Computed values

defect chalcopyrite zinc gallium sulfide by HSE06@PBE → computed band-gap energy 3.5 eV
In₄Sb₃I₃ (P2/m, no. 10), -2.25% (001) biaxial strain, out-of-plane dimension fixed by DFT (PBEsol) → computed band-gap energy 0.0 eV
NiFeO₂ (P4/mmm, no. 123), ε_biax = -2.25% in the (001) plane by DFT (PBE) → computed band-gap energy 0.0 eV
AlGa₃In₂P₆ (Cm, no. 8), [010] axis strained by +3%, remaining dimensions unchanged by PBE0@PBE → computed band-gap energy 2.4 eV
AlGaIn₄P₆ (Cm, no. 8), -1.5% axial strain in the [100] direction by rVV10 → computed band-gap energy 1.0 eV
SiGe (P3m1, no. 156) by HSE06@PBE → computed band-gap energy 1.1 eV; vs experimental value: Si0.5Ge0.5 (alloy, amorphous): optical gap = 1.43 eV (film, hydrogenated a-Si,Ge:H, about 50 at.% Ge, magnetron sputtered, Tauc plot)
ZnBeSeTe (Pmm2, no. 25), ε_biax = +1.2% in the (100) plane by SCAN → computed band-gap energy 1.6 eV
HfTi2O6 (C2) by DFT (PBE) → computed band-gap energy 3.7 eV
CdZn3S2Se2 (P3m1) by HSE06+D3(BJ)-ATM → computed band-gap energy 1.7 eV
ZrHfS₄ (P4̄m2, no. 115) by DFT-LDA → computed band-gap energy 0.6 eV
chromatite (calcium chromate(VI)), ε_biax = -0.75% in the (001) plane by DFT-LDA → computed band-gap energy 2.2 eV
NiAs-type manganese monoselenide, ε_biax = -2% in the (0001) plane by DFT-LDA → computed band-gap energy 0.0 eV; vs experimental value: unstrained MnSe (NaCl type, Fm-3m): band gap = 2.5 eV
Al₄CuNi₃ (R3̄m, no. 166), ε_biax = +1% in the (0001) plane by DFT (PBEsol) → computed band-gap energy 0.0 eV
Si₃CGe₂ (Cm, no. 8), +2% (010) biaxial strain, out-of-plane dimension fixed by DFT (PBEsol) → computed band-gap energy 0.0 eV
CuLaNCl (R3m, no. 160), 6 GPa by PBE+D3 → computed band-gap energy 2.1 eV
PtS2, sheet, on the lattice of PtSe2 by HSEsol → computed band-gap energy 2.1 eV
AlGaInN₃ (P3m1, no. 156) by HSE06 hybrid DFT → computed band-gap energy 1.8 eV
CoBr2, sheet, -1.5% biaxial strain in its plane by HSE06 hybrid DFT → computed band-gap energy 3.1 eV
In6GaSb7 (R3m) by MS2 → computed band-gap energy 0.0 eV
Zr₂GeSiO₈ (I4̄, no. 82), ε_biax = +1.5% in the (110) plane by DFT (PBE) → computed band-gap energy 3.8 eV
rock-salt scandium(III) nitride, +3% (001) biaxial strain, out-of-plane dimension fixed by B3LYP → computed band-gap energy 1.4 eV; vs experimental value: unstrained ScN (Fm-3m): band gap = 0.9 eV
Y₃GaN₄ (P3m1, no. 156) by r2SCAN meta-GGA → computed band-gap energy 1.1 eV
NdOI (P4/nmm, no. 129) by HSEsol → computed band-gap energy 3.7 eV
MgCaS₂ (R3̄m, no. 166) by HSE06@PBE → computed band-gap energy 4.0 eV